Calculated properties

* Mg2CdC3N6 (C2/m): PET-MAD-S 1.6 (machine-learned potential) volume 11.6 Å³/atom
* Pt3Rh (Pm-3m): DFT (r2SCAN) calculated bandgap 0.00 eV
* rhombohedral ReAg2Cl6 (No. 148), sheet, 2-layer slab: HSE06@PBE conduction band minimum below the vacuum level 4.76 eV
* tetragonal Bi2O2Se (No. 139): PW91 calculated largest spacing between adjacent energy levels near the Fermi level 0.533 eV, calculated energy of the lowest unoccupied state relative to the highest occupied state 0.533 eV
* hexagonal Ta2Hf2CN3 (No. 187), zirconium atom occupying a hafnium lattice site (Zr_Hf), substituted fraction x = 1/8: DFT-PBE N(E) within ~0.4 eV of E_F 0.312 states/eV per atom
* orthorhombic PbCaO2 (No. 51), (100) facet, 7.4 Å thick layer: RPBE+D3 ionisation energy 3.08 eV
* Mo4W2C3Si3 (P321): SCAN (remark: doubtful: it includes the strain energy of another functional's geometry) enthalpy of formation 0.00 eV atom⁻¹
* Sn2GeS2Se4 (Cm), sheet, 1 layer: PBE+D3(BJ) (remark: doubtful) ionisation energy 5.73 eV